Computed values

With DFT-PBEsol, we obtain for the band of the O-H stretch of hydrogen-bonded OH bonded to Si (one mode per cell) at the reacting site after the step O-HfCl3* + NH3 → O-HfCl2(NH2)* + HCl (earlier: HfCl4 binds at O-H and loses Cl as HCl) on OH-terminated α-cristobalite SiO₂(101) with 4.9 single Si-OH groups per nm² (1.6 nm² per periodic cell) (remark: such values missed their lab check in r2SCAN+rVV10; the product may have lower forms) a harmonic normal-mode frequency of 2720 cm^-1.

With transition-state theory on r2SCAN+rVV10, we obtain for the reaction O-H* + BuCCH → O-(BuCCH·H)* (BuCCH = 1-hexyne) on a-Al₂O₃ (7.2 OH/nm²) (in-plane cell area 1.11 nm², pressure of the gas 10 Pa) (remark: this method missed its lab check on sticking probabilities; includes a surface proton's move; one patch of a glass that a learned potential made; other bonds change too; the slab has a lower form) an Arrhenius parameter E_a for the rate constant from the adsorbed state at 250 °C of 1.31 eV, a log10 of the attempt frequency for reaction from the adsorbed state in s⁻¹ at 250 °C of 10.9, a log10 of the rate constant from the adsorbed state in s⁻¹ at 250 °C of -1.8, a log k_b (base 10, backward reaction, s⁻¹) at 250 °C of 0.8 and a log10 of the forward rate per site in s⁻¹ at 250 °C, ignoring the reverse reaction of -7.3.